Simulation summary

Formula, System, Theory, Quadrupole coupling eQVzz/h of ¹¹B [MHz], Field-gradient asymmetry η, Net spin on the atom (in its Voronoi cell) [electrons], Net p spin on the atom (in its PAW sphere) [electrons]
h-boron nitride, "carbon-on-nitrogen substitution (C(N)), at the measured lattice, charge 0, spin 1/2, about D3h symmetry, nucleus: B with 3 N at 1.44 to 1.46 Å, 2.9 Å from the atom with the most spin, mean of 3 alike", HSE06 hybrid DFT, 3.76, 0.01, 0.009, 0.005